DFT results

silicon, interstitial C atom paired with a substitutional S atom, charge +1, spin 1/2, about Cs symmetry, nucleus: Si with 4 Si at 2.34 to 2.36 Å, 3.37 Å from the atom with the most spin, mean of 2 alike
functional: r2SCAN on HSE06 geometries
site spin magnetisation (Voronoi-cell integration): 0.034 electrons